According to PBE, La4Y2O9 (space group C2/m) (+3% equibiaxial strain in (001), other strain components zero) (remark: doubtful) has an electron effective mass of 1.37 m_e.